| Formula | Symmetry | System | experiment | Functional | Remark | Ionization energy [eV] |
|---|---|---|---|---|---|---|
| SrSbO2Cl | Cmcm | (100) surface, 5.6 Å film | - | PBEsol | - | 6.25 |
| CdInAsS(112̄0) slab | R3m | 12.7 Å thick film | - | LDA | - | 5.49 |
| ordered GeSe₀.₅Te₀.₅ | - | nanosheet | - | SCAN | doubtful | 4.29 |
| CoTeI | - | nanosheet | - | HISS | - | 5.57 |
| HgSe | Pnma | nanosheet, 2-layer-thick film | HgSe (F-43m): ionisation energy = 5.8 eV (photoelectric threshold) | r²SCAN+D3(BJ) | - | 5.27 |
| YI₃ | - | La_Y in a sheet, 1 out of 8 | - | HSE06 | - | 7.34 |
| ordered Cd₀.₅Zn₀.₅O(010) slab | Cmc2₁ | 6.3 Å thick film | - | HSEsol | doubtful: this k-mesh is coarse for a metal | 6.23 |
| Cu₂GeSSe₂(100) slab | Cmc2₁ | 17.3 Å thick film | - | r2SCAN | - | 4.93 |
| Rb3RhH6 | Fm-3m | (110) surface, 6.1 Å film | - | MS0 | - | 3.38 |
| CuInTe2 | Pmn21 | (100) surface, 11.0 Å film | - | r2SCAN | - | 4.77 |
| FrAsSe₃(100) slab | P2₁ | 4.9 Å thick film | - | PBEsol | - | 4.25 |
| ordered Sn₀.₂Ge₀.₈S₀.₄Se₀.₆(112̄0) slab | R3m | 5.9 Å thick film | - | HSE06 | doubtful: the cells may differ in a second way, such as a distortion that only some of them made, so their differences needn't come from the stated change | 4.83 |
| ordered Cd₀.₂₅Hg₀.₇₅Te(112̄0) slab | R3m | 4.6 Å thick film | - | r2SCAN | - | 5.30 |
| Ta₂Cr₂O₁₁ | R3̄m | nanosheet, 2-layer-thick film | - | r²SCAN+rVV10 | - | 8.71 |
| MgSeO₄(100) slab | I4̄ | 5.4 Å thick film | - | HSE06 | - | 9.55 |
| Pb₂HgO₂Cl₂ | C2/m | nanosheet, 2-layer-thick film | - | GAM | - | 5.85 |
| MgBeZn₂O₄(100) slab | I4̄2m | 4.4 Å thick film | - | r2SCAN | - | 5.73 |
| SrTiN2 | P4/nmm | (100) surface, 5.8 Å film | - | r2SCAN | - | 3.37 |
| In₃SeF₇ | - | Br_F (site 1 of 3) in a sheet, 1 out of 21 | - | HSE06 | doubtful | 8.34 |
| ScClI2 | C2/m | sheet, 2 layers | - | HISS | - | 7.32 |
| Pb₅CdS₆(101̄0) slab | P3̄m1 | 7.1 Å thick film | - | HSE06 | - | 5.44 |
| α-Cu₂V₂O₇(010) slab | - | 5.1 Å thick film | - | HSE06 | not the ground state | 8.26 |
| TlF(010) slab | Pmmn | 17.8 Å thick film | - | WC | - | 5.49 |
| AuO(001) slab | C2/c | 5.1 Å thick film | - | PBEsol | - | 6.18 |